Simulation summary

Crystal  Symmetry  System  Functional  Single-axis r.m.s. vibration amplitude of aluminum at 298 K calculated with the PBEsol functional [Å]
Al$_{9}$Co$_{2}$Sr  P6/mmm, hexagonal  element: Al  PBEsol, harmonic  0.085
CaAlSi  I41md  element: Al  PBEsol, harmonic  0.174